Compound & Symmetry & Case & Theory & Remark & Defect formation energy [eV] \\
\hline
K$_{2}$AgCoH$_{6}$ & P-3m1, #164 & neutral native K interstitial, 30-atom simulation cell, with respect to the elemental phases & r2SCAN+rVV10 & doubtful: it includes the strain energy of another functional's geometry & 1.15 \\
CrPd$_{12}$Bi$_{3}$ & P4/mmm, #123 & neutral Pd-on-Bi antisite defect (site 2 of 2), 32-atom simulation cell, with respect to the elemental phases & r2SCAN+rVV10 & doubtful: it includes the strain energy of another functional's geometry & 1.08 \\